Computed values

SiH2 adsorbed on Ni-terminated δ-Ni2Si(100) (axes b < a < c) precovered with 2.9 PF3 per nm², 1.05 nm² cell / rev-vdW-DF2 (remark: the layer rearranges into a higher form than its reference, and a lower one may exist) / minimum bond length from adsorbed-species silicon to surface nickel: 2.25 angstrom / shortest bond between an Si atom of the adsorbate and an Si atom of the surface: 2.82 angstrom / minimum bond length from adsorbed-species hydrogen to surface nickel: 1.63 angstrom / longest Si-H bond length in the adsorbate: 1.67 angstrom